First-principles data

Q: What does r2SCAN+rVV10 on r2SCAN geometries give for cleavage through a sheet of Ga on Si sites in the (111) plane of CoSi2 [Fm-3m] (fluorite-type structure, 2.05 Ga per nm² or 1 per 4 primitive cells of the plane, neutral cell, cut between atomic planes 1.53 Å apart, with Si outermost on both sides) (remark: not checked against measurements)?
A: The change in the rigid work of separation per Ga atom (from the pure crystal's) is -0.40 eV, the peak traction (in rigid separation, estimated at r2SCAN's peak opening) is 29.8 GPa and the relative change in the peak traction (from the pure crystal's, estimated at r2SCAN's peak opening) is -6.5 %.